Calculated properties

Formula	System	Theory	Remark	log₁₀ of the forward rate constant k<sub>f</sub> (s⁻¹) at 200 °C	log₁₀ of the forward rate constant k<sub>f</sub> (s⁻¹) at 300 °C	log₁₀ of the forward rate constant k<sub>f</sub> (s⁻¹) at 400 °C	log10 of the reverse rate constant in s⁻¹ at 300 °C, per site at unit coverages
the reaction CCHCHCC* → CHCC* + CHC* on Al/Co-terminated CoAl(110)	-	harmonic transition-state theory on RPBE//rev-vdW-DF2	-	-6.9	-3.5	-1.1	8.1
reaction Me-amd* → CH3CNCH3* + CH3N* on Al-terminated θ-CuAl2(001)	Me-amd: N,N'-dimethylacetamidinate	harmonic transition-state theory on optB88-vdW//rev-vdW-DF2	the same calculation in rev-vdW-DF2 missed its lab check on barriers	9.5	10.1	10.4	3.1
dissociation of adsorbed SiH<sub>2</sub>OC(CH<sub>3</sub>)(CHC(CH<sub>3</sub>)(O)) into acac* and SiH<sub>2</sub>* on Ru(0001)	acac: acetylacetonate	harmonic transition-state theory on r²SCAN+rVV10//rev-vdW-DF2	the same calculation in rev-vdW-DF2 missed its lab check on barriers	8.1	9.1	9.9	8.5
the reaction CNH* → CN* + H* on Si-terminated TiSi(210) (axes b < c < a)	-	harmonic transition-state theory on optB88-vdW//rev-vdW-DF2	the same calculation in rev-vdW-DF2 missed its lab check on barriers	4.7	6.3	7.5	4.8